First-principles data

Mo₃Rh₂Ir₃ [Immm] by DFT (r2SCAN) -> plasma frequency ωp 5.73 eV, RMS Fermi velocity 5.09 ×10⁵ m/s, electrical resistivity times electron MFP 8.50 ×10⁻¹⁶ Ω m², smallest intraband plasma frequency 4.79 eV, largest principal plasma frequency 6.53 eV, ρ × λ (best axis) 6.36 ×10⁻¹⁶ Ω m²